Calculated properties

Q³ α-cristobalite SiO<sub>2</sub>(101) surface (4.9 SiOH nm⁻²), band of the Si-O stretch of OH bonded to Hf and Si (one mode per cell) at the reacting site before the step O-HfCl(OH)2* + H2O → O-Hf(OH)3* + HCl (earlier: HfCl4 binds at O-H and loses Cl as HCl, then H2O replaces the grafted group's Cl with OH, releasing HCl (twice)), 1.6 nm² surface cell; r2SCAN+rVV10; average interatomic distance in the bonds that stretch 1.673 Å; Cartesian interatomic force constant along the bond 19.2 eV/Å²
monoclinic HfO<sub>2</sub> [P2<sub>1</sub>/c, No. 14], complex formed by substitutional W on the Hf site and H at an interstitial site (W<sub>Hf</sub>–H<sub>i</sub>), charge -1, spin 1, about C1 symmetry, nucleus: W with 1 H at 1.64 Å and 7 O at 2.01 to 2.67 Å, part of the defect and with the most spin; PBEsol on HSE06 geometries; N↑ − N↓ in the atom's Voronoi cell 1.323 electrons